Computed values

Rh₃CuGa₄ in C2/m, point defect Co_Rh (12-fold site), 1 in 12 / r2SCAN / unit-cell parameter a: 5.686 Å / cell length b: 5.681 Å / c lattice constant: 7.251 Å / average nearest-neighbor distance at the 12-coordinate dopant site: 2.643 Å / change in cell volume per atom: -0.984 %
In₂GaAl₅N₈ in Cm, point defect Gaᵢ⁰, 32-atom cell / r2SCAN (remark: doubtful: the moment doesn't fit the electron count, so bands are partly filled on this k-mesh) / theoretical largest gap near E_F: 0.755 eV / theoretical E_gap (HOMO-LUMO): 0.000 eV
Ti4NiBi2 in I4/mcm, (100) surface, 10.5 Å film / PBEsol / mean density of states in a window of roughly ±0.2 eV centred on E_F: 1.176 states/eV per atom
La₂NiGaSi₂(0 1 0) surface in Imm2, 8.4 Å film / PBEsol / mean density of states in a window of roughly ±0.2 eV centred on E_F: 0.619 states/eV per atom
AlB₂As₃(1 0 0) surface in I4̄m2, 3.5 Å film / TASK / EA: 3.5 eV
Rh₂Cu in P3̄m1 / r2SCAN / unit-cell parameter a: 2.665 Å / c lattice constant: 6.407 Å
Ti₄SiBi₂(1 0 1) surface in I4/mcm, 8.9 Å film / HSEsol / theoretical band gap E_g: 0.0 eV
Ca₃Au₄Ge₂(0 0 1) surface in C2/m, 15.9 Å film / r2SCAN / vacuum work function: 3.6 eV
Ta₈CuN₉ in R3m, close pair / HISS (remark: doubtful: it includes the strain energy of another functional's geometry) / pair binding energy (negative = bound): -1.331 eV
Pd₈Cu₂In(1 0 0) surface in C2/m, 13.2 Å film / SOGGA (remark: doubtful: it includes the strain energy of another functional's geometry) / specific surface energy: 2.0 J/m2
ZnO in I4cm / SevenNet-l3i5 (machine-learned potential) / ΔE_f: -1.4 eV atom⁻¹; vs experiment: ZnO (zincite, P63mc): formation enthalpy -348.28 kJ/mol (298 K)
TiIrGa₅ in P4/mmm / vdW-DF2 / mean density of states in a window of roughly ±0.4 eV centred on E_F: 0.480 states/eV per atom
Zr₂Pt₂GaAl in P6̄m2 / PBEsol / mean density of states in a window of roughly ±0.4 eV centred on E_F: 0.613 states/eV per atom
BiSbSeTe₂, point defect P_Sb in a sheet, 1 in 7 / WC (remark: doubtful) / ionization energy: 5.0 eV
Li₂NbVSe₄(112̄0) surface in P6̄m2, 3.4 Å film / PBEsol / specific surface energy: 1.0 J/m2
Y₆GaBi₂ in P6̄2m, point defect v_Y⁰ (11-fold site), 27-atom cell, from the pure elements / HSE06 (remark: doubtful: it includes the strain energy of another functional's geometry) / formation enthalpy: 1.8 eV